Formula & System & Method & Remark & Shortest bond length Mo-Mo [Å] & Longest bond length Mo-Mo [Å] & Bond length Mo-O (to the adsorbate) [Å] & Bond length Mo-C (to the adsorbate) [Å] \\
\hline
bare Mo(110) surface & surface Mo atom (bonded to 10 Mo, and to O and C of the adsorbate; 0.1 Å above the adsorbate-free surface's top heavy atom) beside the adsorbed product of the step OMe* → O* + CH3* (earlier: OMe is adsorbed alone), 0.89 nm⁻² coverage & r2SCAN+rVV10 & the product may have lower forms & 2.64 & 3.16 & 2.08 & 2.30 \\